## Be4GeTe5 (space group P3m1), temperature: 300
r2SCAN+rVV10 results
lattice contribution to the c-axis thermal conductivity at 300 K from Boltzmann transport theory at the r2SCAN level: 2.35 W/(m K)

## CsBeSb (space group I4/mmm)
r2SCAN+rVV10 results
ΔEf: -0.2 eV per atom

## bismuth trisulfide (space group R-3m)
HSE06 results
assured m*_DOS,e (HSE06): 0.30 mₑ
minimum direct CB1–CB2 splitting near the CBM (HSE06, up to 5 eV): 1.43 eV
HSE06 mean in-plane electron mass m*∥: 0.17 mₑ

## AgTlSiP2 (space group C2/m)
r2SCAN results
cell volume per atom: 25 Å³ per atom

## Bi2InO6 (space group P42/mnm)
r2SCAN results
density: 8.27 g/cm³
formation energy with respect to competing phases: 43 meV/atom
cohesion energy: 3.85 eV per atom
D(EF): 0.19 per eV per atom

## Au3Ge2Si3P6 (space group I-43m), temperature: 900, bands: hse06, carriers: holes, doping: 19
strained cells' levels (r2SCAN, without spin-orbit coupling) results
deformation potential E_def of the valence band: 3.1 eV

## BaHf(BO3)2 (space group R-3)
HSE06 results
calculated band gap: 6.6 eV

## Cu2ZnBSe3Br (space group Pmn21)
HSE06 results
ΔEf: -0.4 eV per atom

## ScSbTe3 (space group R3m)
HSE06 results
calculated minimum direct band gap: 1.13 eV

## rock salt scandium monobismuthide
r2SCAN results
modulus of rigidity (G): 36 GPa
Young's modulus E: 92 GPa

## NaAsSe2 (310) surface (space group Cc)
r2SCAN+rVV10 results
remark: may be polar
surface energy: 0.3 J m⁻²

## PtVO4 (space group I41md), temperature: 300, grain: 50
Boltzmann equation in r2SCAN+U results
mean relative phonon linewidth at 300 K (BTE, r2SCAN+U): 0.97 %
off-diagonal share of the phonon thermal conductivity at 300 K in an r2SCAN+U BTE calculation: 1.95 %

## MgZn2NF3 (space group P4/mmm)
r2SCAN results
bulk modulus K: 131 GPa

## Cs4CoTiO6 (space group Amm2), start: r²SCAN
spin-polarised G0W0 from r2SCAN results
r²SCAN-based G₀W₀ offset of the lowest unoccupied d level above the conduction band edge: 0.00 eV

## InS (space group Immm)
r2SCAN results
magnetization M: 0.0 μ_B/atom

## Rh3Sn2Ge (space group P-62m), (20-21) surface
r2SCAN results
surface energy: 1.4 J m⁻²

## KBa3Sn5SbO16 (space group P21/m), temperature: 300
r2SCAN results
lattice contribution to the c-axis thermal conductivity at 300 K from Boltzmann transport theory at the r2SCAN level: 5.09 W/(m K)

## TaB2 (space group R-3m)
linear response in r2SCAN results
electron-phonon coupling constant λ (r2SCAN): 0.33

## Ba3LaAlGeO8 (space group P21)
r2SCAN results
ΔEf: -3.1 eV per atom

## HgCdBr4 (space group R-3m), wavelength: 355, thickness: 2000, diameter: 50, bias: 3, gap: HSE06, bands: semilocal, hole mobility: 2.1
a photodiode's simulation (drift-diffusion from r2SCAN+rVV10 and HSE06, with an input set by hand) results
remark: with an input set by hand
photodetector bandwidth: 1.07 GHz
QE at 355 nm: 97 %
bandwidth-efficiency product: 1.04 GHz
photocurrent density at saturation: 99.4 A/cm²

## lead zirconate titanate 50/50 (110) surface (space group I4mm)
r2SCAN results
surface energy: 0.9 J m⁻²

## NiPtS2 (space group Pmna), temperature: 300
HSE06 results
lattice thermal conductivity (LTC) along the highest-LTC direction, HSE06-BTE, 300 K: 58.64 W/(m K)
average isotopically pure lattice thermal conductivity at 300 K (BTE, HSE06): 53.37 W/(m K)
fraction of the scattering of heat-carrying phonons arising from four-phonon (4ph) processes in an HSE06 Boltzmann transport calculation at 300 K: 6.6 %
Λ at κ_cum/κL = 0.5 (HSE06 phonon BTE, 300 K): 217.5 nm
BTE-calculated a-axis lattice thermal conductivity κL at T = 300 K at the HSE06 level: 44.99 W/(m K)
κ_lat along the b axis at 300 K from the phonon Boltzmann equation in HSE06: 49.97 W/(m K)

## InBi3Sb6 (space group R-3m)
r2SCAN+rVV10 results
bulk modulus K: 58 GPa

## AgAlGe2As4 (space group I-4), temperature: 300, grain: 50
Boltzmann equation in r2SCAN results
isotropic average of the lattice thermal conductivity tensor at 300 K (Boltzmann transport, r2SCAN meta-GGA): 9.59 W/(m K)
r2SCAN BTE phonon thermal conductivity κph in the direction of poorest heat conduction at 300 K: 8.39 W/(m K)
highest-to-lowest directional ratio of lattice thermal conductivity κl at 300 K obtained by solving the BTE with r2SCAN force constants: 1.22
mean relative phonon linewidth at 300 K (BTE, r2SCAN): 0.84 %
r2SCAN BTE coherent share of κ_lat at 300 K: 0.69 %
average lattice thermal conductivity at 300 K for a grain size of 50 nm (r2SCAN): 3 W/(m K)